Calculated properties

[B3LYP-D4/C-PCM] third intermediate in the aqueous cleavage of the Si-N bond of Si(OH)3-NH2 (a cluster model of silicon nitride) by F⁻, 4 further explicit waters, etchant at 1 mol/L, associative path; at this point: adduct: Si-N distance (bond to the leaving group) = 2.013 Å, Si-F distance (new bond) = 1.733 Å, angle between the new bond and the bond to the leaving group = 172 degrees
[B3LYP-D4/C-PCM] the fifth intermediate in the aqueous cleavage of the Si-N bond of Si(OSiH3)2(NH2)-NHSiH3 (a cluster model of silicon oxynitride) by F⁻, 3 further explicit waters, etchant at 1 mol/L, associative path; at this point: adduct: Si-N distance (bond to the leaving group) = 2.058 Å, Si-F distance (new bond) = 1.743 Å, angle between the new bond and the bond to the leaving group = 82 degrees
[B3LYP-D4/C-PCM] first transition state for cleavage of the Si-N bond in the silicon nitride cluster model Si(NH₂)₃-NH₂ by aqueous OH⁻, 3 further explicit waters, etchant at 1 mol/L, associative path; at this point: Si-O forms: Si-N distance (bond to the leaving group) = 1.754 Å, magnitude of the imaginary frequency = 158 cm-1, Si-O distance (forming bond) = 2.452 Å, angle between the forming bond and the bond to the leaving group = 79 degrees
[B3LYP-D4/C-PCM] Si(NH₂)₃-NHSi(NH₂)₃ (solvent: water), before any attack on the bond shown by the dash: Si-N distance (bond to the leaving group) = 1.728 Å
[B3LYP-D4/C-PCM] the second transition state in the aqueous cleavage of the Si-N bond of SiF3-NHSiH3 (a cluster model of silicon nitride) by HF with H3PO4, 3 further explicit waters, etchant at 1 mol/L, its parts already together, associative path; at this point: H transfer: Si-N distance (bond to the leaving group) = 1.781 Å, magnitude of the imaginary frequency = 916 cm-1
[B3LYP-D4/C-PCM] Si(CH₃)(OH)₂-NHSiH₃ cluster model of SiCN at the first transition state of silicon–nitrogen bond scission by HF₂⁻ in water, 3 further explicit waters, etchant at 1 mol/L, associative path; at this point: Si-F forms: Si-N distance (bond to the leaving group) = 1.895 Å, magnitude of the imaginary frequency = 150 cm-1, Si-F distance (forming bond) = 2.425 Å, angle between the forming bond and the bond to the leaving group = 166 degrees
[B3LYP-D4/C-PCM] the third transition state in the aqueous cleavage of the Si-N bond of Si(NH2)2-NH in the ring Si(NH2)2NH(SiH2NH)3 (a cluster model of silicon nitride) by HF, 3 further explicit waters, etchant at 1 mol/L, associative path; at this point: H transfer: Si-N distance (bond to the leaving group) = 1.889 Å, magnitude of the imaginary frequency = 999 cm-1
[B3LYP-D4/C-PCM] SiF₃-NHSiH₃ (silicon nitride cluster model) + HF₂⁻ in water at the first intermediate of Si-N cleavage, no further explicit waters, etchant at 1 mol/L, associative path; at this point: adduct: Si-N distance (bond to the leaving group) = 1.710 Å